* CoMnN2 [I-42d]: r2SCAN rigidity modulus 58.5 GPa, Young modulus 157 GPa, Poisson's ratio ν 0.35, density 5.74 g/cc, bulk modulus B 170 GPa, universal elastic anisotropy index 1.1
* monoclinic YAgSn2S4 [P2/m]: r2SCAN rigidity modulus 27.2 GPa, Young modulus 71.8 GPa, Poisson's ratio ν 0.32, density 5.05 g/cc, bulk modulus B 65.7 GPa, universal elastic anisotropy index 0.73
* tetragonal LaY2Ga [P4/mmm]: r2SCAN rigidity modulus 29.6 GPa, Young modulus 72.8 GPa, Poisson's ratio ν 0.23, density 5.54 g/cc, bulk modulus B 44.6 GPa, universal elastic anisotropy index 0.99
* tetragonal Cu4Si [I4/m]: r2SCAN rigidity modulus 60.7 GPa, Young modulus 162 GPa, Poisson's ratio ν 0.34, density 8.11 g/cc, bulk modulus B 165 GPa, universal elastic anisotropy index 1.3; vs experimental value: Cu4Si (phase not stated): density 7.53 g/cm³
* tetragonal Au8Al [I4/mmm]: r2SCAN rigidity modulus 15.9 GPa, Young modulus 46.2 GPa, Poisson's ratio ν 0.45, density 17.2 g/cc, bulk modulus B 153 GPa, universal elastic anisotropy index 1.4
* HoWC2 [Pnma]: r2SCAN rigidity modulus 126 GPa, Young modulus 318 GPa, Poisson's ratio ν 0.26, density 12.1 g/cc, bulk modulus B 221 GPa, universal elastic anisotropy index 0.08
* tetragonal ordered SrCu2Sb0.5As1.5 [P-4m2]: r2SCAN rigidity modulus 35.6 GPa, Young modulus 92.8 GPa, Poisson's ratio ν 0.30, density 6.60 g/cc, bulk modulus B 78.7 GPa, universal elastic anisotropy index 0.25
* triclinic C12H8AgF6N6P [P-1]: r2SCAN+rVV10 rigidity modulus 7.3 GPa, Young modulus 19.1 GPa, Poisson's ratio ν 0.31, density 2.23 g/cc, bulk modulus B 15.5 GPa, universal elastic anisotropy index 6.5
* La2PdZn3 [Pmm2]: r2SCAN rigidity modulus 17.3 GPa, Young modulus 47.6 GPa, Poisson's ratio ν 0.38, density 7.07 g/cc, bulk modulus B 60.7 GPa, universal elastic anisotropy index 0.44
* Ba8Ge2P [C2/m]: r2SCAN rigidity modulus 10.6 GPa, Young modulus 26.1 GPa, Poisson's ratio ν 0.23, density 4.57 g/cc, bulk modulus B 15.6 GPa, universal elastic anisotropy index 0.49
* orthorhombic CuCrHfSe4 [Imma]: r2SCAN rigidity modulus 32.8 GPa, Young modulus 86.2 GPa, Poisson's ratio ν 0.31, density 6.66 g/cc, bulk modulus B 76.6 GPa, universal elastic anisotropy index 0.25
* cubic Cu6MnTaSe8 [F-43m]: r2SCAN rigidity modulus 21.9 GPa, Young modulus 54.7 GPa, Poisson's ratio ν 0.25, density 5.78 g/cc, bulk modulus B 36.5 GPa, universal elastic anisotropy index 0.10
* cubic AgMnO3 [Im-3]: r2SCAN+U rigidity modulus 80.3 GPa, Young modulus 211 GPa, Poisson's ratio ν 0.32, density 6.76 g/cc, bulk modulus B 192 GPa, universal elastic anisotropy index 0.05
* spinel Lu2FeS4: r2SCAN rigidity modulus 31.1 GPa, Young modulus 81.7 GPa, Poisson's ratio ν 0.31, density 5.64 g/cc, bulk modulus B 73.6 GPa, universal elastic anisotropy index 0.29
* orthorhombic PdSnSe2 [Pmn2_1]: r2SCAN rigidity modulus 30.6 GPa, Young modulus 81.0 GPa, Poisson's ratio ν 0.32, density 7.21 g/cc, bulk modulus B 75.9 GPa, universal elastic anisotropy index 0.62
* triclinic AgNb2F12 [P-1]: r2SCAN+rVV10 rigidity modulus 9.3 GPa, Young modulus 24.3 GPa, Poisson's ratio ν 0.30, density 4.14 g/cc, bulk modulus B 20.2 GPa, universal elastic anisotropy index 3.2
* infinite-layer SrCuO2: r2SCAN rigidity modulus 74.4 GPa, Young modulus 186 GPa, Poisson's ratio ν 0.25, density 5.78 g/cc, bulk modulus B 119 GPa, universal elastic anisotropy index 0.61; vs experimental value: SrCuO2 (Cmcm): density 5.32 g/cm³ (single crystal, X-ray density)
* NbVB2 [Amm2]: r2SCAN rigidity modulus 216 GPa, Young modulus 514 GPa, Poisson's ratio ν 0.19, density 6.69 g/cc, bulk modulus B 275 GPa, universal elastic anisotropy index 0.08
* monoclinic ZnCr2O6 [C2/m]: r2SCAN+U rigidity modulus 25.2 GPa, Young modulus 65.2 GPa, Poisson's ratio ν 0.30, density 3.97 g/cc, bulk modulus B 41.0 GPa, universal elastic anisotropy index 3.7
* orthorhombic RbPO2F2 [Pnma]: r2SCAN rigidity modulus 8.5 GPa, Young modulus 22.2 GPa, Poisson's ratio ν 0.30, density 3.08 g/cc, bulk modulus B 17.1 GPa, universal elastic anisotropy index 0.76
* orthorhombic BaZnS2 [Pnma]: r2SCAN+rVV10 rigidity modulus 21.1 GPa, Young modulus 55.2 GPa, Poisson's ratio ν 0.31, density 4.31 g/cc, bulk modulus B 47.7 GPa, universal elastic anisotropy index 0.79
* ZnSn2Se4 [C2]: r2SCAN+rVV10 rigidity modulus 13.4 GPa, Young modulus 35.1 GPa, Poisson's ratio ν 0.31, density 5.14 g/cc, bulk modulus B 27.5 GPa, universal elastic anisotropy index 2.4
* monoclinic C12H12CuN2O6 [Cc]: r2SCAN+rVV10 rigidity modulus 10.0 GPa, Young modulus 27.2 GPa, Poisson's ratio ν 0.36, density 1.78 g/cc, bulk modulus B 22.7 GPa, universal elastic anisotropy index 6.5
* orthorhombic Y4RhPt3 [Pmm2]: r2SCAN rigidity modulus 29.8 GPa, Young modulus 81.9 GPa, Poisson's ratio ν 0.37, density 9.91 g/cc, bulk modulus B 105 GPa, universal elastic anisotropy index 1.9